First-principles data

Ca3Pt2AuAs3 in P-6m2 by PBEsol → spin polarisation of the current, negative for the minority spin 0.0 %, difference between the highest and the lowest plasma frequency 3.99 eV
GaAlCl4 in I4_1/a by LDA → depth of absorption at 30.4 nm by TDDFT 161.8 nm, depth of absorption at 58.4 nm by TDDFT 13.7 nm, reflectance at 30.4 nm by TDDFT 0.23 %, reflectance at 58.4 nm by TDDFT 7.0 %, depth of absorption at 30.4 nm over that at 58.4 nm 11.8
SrIn2P2 in P6_3/mmc by r²SCAN+rVV10 → mean electron effective mass 0.12 m_e
NaAgAs2Te4 in C2/m by r²SCAN+rVV10 → volume 27 Å³/atom